First-principles data

Calculations on C11H12ClN [P21] with r²SCAN+rVV10 yield a computed E_g^dir of 3.15 eV.
With GW (G₀W₀@r²SCAN), we obtain for strontium zirconium oxide (Sr3Zr2O7) [No. 139] a computed E_g^dir of 5.74 eV, a quasiparticle weight at the valence band maximum of 0.76, a Z_CBM of 0.83, a computed SOC-corrected band gap of 5.43 eV and a computed direct band gap with SOC of 5.73 eV.
Calculations on rubidium potassium ruthenium oxide (RbKRuO4) [No. 11] with r²SCAN yield a computed E_g^dir of 1.36 eV.
With r²SCAN+U+rVV10, we obtain for sodium mercury chromium chloride (NaHgCrCl6) [No. 163] a computed E_g^dir of 2.76 eV and a computed SOC-corrected band gap of 2.72 eV.
With HSE, we obtain for Ag2PbSiF8 [No. 10] a computed E_g^dir of 3.87 eV, a computed SOC-corrected band gap of 3.55 eV and a computed direct band gap with SOC of 3.62 eV.
With r²SCAN+rVV10, we obtain for C10H10Cl4I2N2O2U [No. 12] a computed E_g^dir of 2.34 eV and a computed SOC-corrected band gap of 2.04 eV.
Calculations on Ba2NbO3N [No. 71] with HSE yield a computed E_g^dir of 1.28 eV and a computed SOC-corrected band gap of 1.28 eV.
Calculations on Sn21O6(OH)14Cl16 [No. 155] with r²SCAN yield a computed E_g^dir of 3.48 eV and a computed SOC-corrected band gap of 3.40 eV.
With HSE, we obtain for palladium neptunium iodide (PdNpI6) [No. 12] a computed E_g^dir of 1.59 eV.
Calculations on Na2LiTlCl4 [Cmcm] with HSE yield a computed E_g^dir of 5.60 eV, a computed SOC-corrected band gap of 4.90 eV and a computed direct band gap with SOC of 5.22 eV.
Calculations on calcium niobium oxide (CaNb2O6) [No. 60] with GW (G₀W₀@r²SCAN) yield a computed E_g^dir of 5.89 eV, a quasiparticle weight at the valence band maximum of 0.76, a Z_CBM of 0.79, a computed SOC-corrected band gap of 5.79 eV and a computed direct band gap with SOC of 5.89 eV.
Calculations on K2TlPaF8 [I-4m2] with r²SCAN yield a computed E_g^dir of 3.49 eV and a computed SOC-corrected band gap of 3.21 eV.